Computed values

At the hybrid DFT (HSE06) level, Pd6AgBi (space group P4/mmm, No. 123) shows a computed band gap of 0.00 eV.